compound	space group	case	functional	remark	result
LiMg$_{2}$GaS$_{4}$	No. 82	-	HSEsol	-	volume 21 Å³/atom
Tm$_{2}$Si$_{2}$O$_{7}$	No. 12	-	PBE	4f levels left out	calculated bandgap 4.8 eV
In2Si2O7	C2/m	gap: HSE06, wavelength: 589, thickness: 500	r2SCAN with independent particles and HSE06's gap, where absorption reaches 1 per μm	by direct transitions alone, 0.21 eV above the indirect gap	photon energy at α = 1 × 10⁴ cm⁻¹ 4.93 eV
LaRh3B	Pm-3m	-	PBE	-	total magnetic moment per atom 0.0 Bohr magnetons per atom
dolomite-type BaTi(BO$_{3}$)$_{2}$	-	start: r²SCAN	GW (G0W0@r2SCAN)	-	calculated bandgap 5.0 eV
Li$_{4}$MnFe$_{3}$O$_{8}$	No. 12	-	r2SCAN+U	-	mass per unit volume 4.29 g/cc; energy above the lowest-energy combination of other phases 33 meV/atom
Ga$_{4}$B$_{9}$N$_{9}$S$_{4}$	No. 166	start: r²SCAN	GW (G0W0@r2SCAN)	-	calculated bandgap 3.0 eV
NbIBr3	P-1	-	r2SCAN+rVV10	-	mass per unit volume 4.96 g/cc; energy above the lowest-energy combination of other phases 27 meV/atom; cohesive energy (E$_{coh}$) 3.45 eV atom⁻¹
CuMnF4	P21/c	-	r2SCAN	-	mass per unit volume 4.82 g/cc; energy above the lowest-energy combination of other phases 23 meV/atom; cohesive energy (E$_{coh}$) 4.13 eV atom⁻¹
cubic double perovskite Cs$_{2}$BiCuBr$_{6}$	-	-	HSE06	-	calculated bandgap 1.6 eV
NaLaFeN$_{2}$	No. 107	-	r2SCAN	-	calculated bandgap 0.0 eV
Ba2FeWO6	Fm-3m	-	r2SCAN+U	-	heat of formation -2.7 eV atom⁻¹